First-principles data

Calculations on BrCsI5In2Y (P1) with PBEsol yield a mass density of 4.256 g/cm^3, a mean NN distance of 3.068 angstrom, an a of 8.279 angstrom, a b-axis lattice constant of 8.456 angstrom, a length of lattice vector c of 8.810 angstrom and a mean nearest-neighbour distance of Br of 2.775 angstrom.